{"formula": "Ag1 B2 F8 Ni1", "sg": "P3̄m1, no. 164", "xc": "optB88-vdW", "density of states within about 0.4 eV of the Fermi level [states/eV per atom]": 0.289, "spin polarisation near the Fermi level [%]": -80.68, "largest spin moment on one atom [μB]": 1.127}
{"formula": "Ga2 Ge1 Ir4 Si1 Sr4", "sg": "I4mm, no. 107", "xc": "TM", "density of states within about 0.4 eV of the Fermi level [states/eV per atom]": 0.488}